DFT-PBEsol gives GaZnPu (Imma) a mean nearest-neighbour (NN) distance of gallium for a coordination number of 6 of 2.704 angstrom.
DFT-PBEsol gives Bi4Ga3AlS8 (P-1) a mean nearest-neighbour (NN) distance of gallium for a coordination number of 6 of 2.439 angstrom.
DFT (r2SCAN) predicts that GaNi4Sr2Ge (P21/m) has a mean nearest-neighbour (NN) distance of gallium for a coordination number of 6 of 2.405 angstrom.
DFT (r2SCAN) gives GaNi8Sr4SiGe2 (Pm) a mean nearest-neighbour (NN) distance of gallium for a coordination number of 6 of 2.402 angstrom and a mean nearest-neighbour (NN) distance of silicon for a coordination number of 6 of 2.328 angstrom.
hybrid DFT (HSE06) predicts that GaAlSc6Y2N10 (C2) has a mean nearest-neighbour (NN) distance of gallium for a coordination number of 6 of 2.270 angstrom and a mean nearest-neighbour (NN) distance of aluminum for a coordination number of 6 of 2.178 angstrom.
DFT (r2SCAN) predicts that Ga3AlSb4O16 (C2) has a mean nearest-neighbour (NN) distance of gallium for a coordination number of 6 of 1.996 angstrom and a mean nearest-neighbour (NN) distance of aluminum for a coordination number of 6 of 1.938 angstrom.
DFT (r2SCAN) gives Sr4Pd8InGa3 (Fmm2) a mean nearest-neighbour (NN) distance of gallium for a coordination number of 6 of 2.579 angstrom.
hybrid DFT (HSE06) gives GaAlY2O6 (P21/c) a mean nearest-neighbour (NN) distance of gallium for a coordination number of 6 of 1.988 angstrom and a mean nearest-neighbour (NN) distance of aluminum for a coordination number of 6 of 1.914 angstrom.